DFT results

Compound, Space group, Method, Result
tetragonal ordered Cd0.5Zn0.5Se, #115, r²SCAN, electron Fröhlich coupling constant α 0.392; large electron polaron binding energy 10.7 meV; large-polaron mass m_pol (electrons) 0.116 m₀; Fröhlich coupling constant for holes 0.86; Eb of the large hole polaron 23.6 meV; effective mass of the large hole polaron 0.647 m₀
Ba2ZnWO6, Fm-3m, r2SCAN+U, electron Fröhlich coupling constant α 3.66; large electron polaron binding energy 247.2 meV; large-polaron mass m_pol (electrons) 3.923 m₀; high-frequency dielectric constant ε∞ used in the polaron model 4.52; total (electronic + ionic) dielectric constant used for polaron modeling 31.9; average LO phonon energy 64 meV